Simulation summary

hexagonal Y2O3 (11-20) (space group P-3m1), 5.5 Å slab; PBE; E_surf: 1.5 J/m2; vs observed: Y2O3 (cubic, Ia-3): mean surface energy = 1.66 J/m² (surface enthalpy)
PtPdGeSi (1 0 0) (space group Pmn21), 3.6 Å slab; PBEsol; E_surf: 1.2 J/m2
Mg2SnSiN4 (1 0 0) (space group I-4), 9.5 Å slab; PBEsol (remark: doubtful: it includes the strain energy of another functional's geometry); E_surf: 2.9 J/m2
PbCdSSe (11-20) (space group R3m), 8.2 Å slab; MACE-MPA-0+D3(BJ) (machine-learned potential); E_surf: 0.5 J/m2
HfGeO4 (0 0 1) (space group I41/a), 5.2 Å slab; SevenNet-l3i5 (machine-learned potential); E_surf: 0.9 J/m2
MgZnSSe (11-20) (space group P3m1), 8.1 Å slab; LDA; E_surf: 0.5 J/m2
CuNi (1 1 0) (space group P4/mmm), 7.0 Å slab; PBE (remark: doubtful: it includes the strain energy of another functional's geometry); E_surf: 1.8 J/m2
CaCo2As2 (1 0 1) (space group I4/mmm), 3.7 Å slab; r2SCAN (remark: doubtful: it includes the strain energy of another functional's geometry); E_surf: 1.1 J/m2
IrPtGe2 (1 0 0) (space group Pmn21), 3.7 Å slab; r2SCAN; E_surf: 1.1 J/m2
Hf4C3N (11-20) (space group R-3m), 4.9 Å slab; LDA (remark: doubtful: it includes the strain energy of another functional's geometry); E_surf: 4.0 J/m2
Ir2Ni (space group P-3m1), (0001) surface, 19.2 Å film; PBE; E_surf: 2.0 J/m2
Ga2AlP3 (space group I-4m2), (100) surface, 7.7 Å film; PBE (remark: doubtful: it includes the strain energy of another functional's geometry); E_surf: 0.8 J/m2
HfO2 (space group Pca21), (010) surface, 5.0 Å film; MACE-MPA-0 (machine-learned potential); E_surf: 1.4 J/m2
Li2AgCl3 (space group Immm), (010) surface, 5.2 Å film; PBEsol; E_surf: 0.2 J/m2
PdAu2 (0 0 1) (space group Cmcm), 4.1 Å slab; PBE; E_surf: 1.2 J/m2
delta-Ni2Al3 (0001) (space group P-3m1), 19.7 Å slab; MEAM (force field); E_surf: 1.2 J/m2